Within r2SCAN, Pt (space group Im-3m) is found to have an absorption of a small sphere in water (400 to 700 nm) of 13 μm²/μm³ and an absorption of a small sphere in water (700 to 1350 nm) of 1.5 μm²/μm³.
Sr3Pb(CO3)4 (space group R32) was studied in r2SCAN, where its distance to the next valence band equals 0.25 eV.
Within r2SCAN, orthorhombic Zn4Au3Cu4 (space group Immm, No. 71) is found to have an electrons per atom (filled shells, Cu 3d) of 9.8, a band centre from the Fermi level (filled shells, Cu 3d) of -3.08 eV, an electrons per atom (filled shells, Au 5d) of 9.8, a band centre from the Fermi level (filled shells, Au 5d) of -5.12 eV, an electrons per atom (filled shells, Zn 3d) of 10 and a band centre from the Fermi level (filled shells, Zn 3d) of -7.78 eV.
Within r2SCAN, orthorhombic Al9Pd2Sc3 (space group Immm, No. 71) is found to have an absorption of a small sphere in water (400 to 700 nm) of 13 μm²/μm³ and an absorption of a small sphere in water (700 to 1350 nm) of 3.7 μm²/μm³.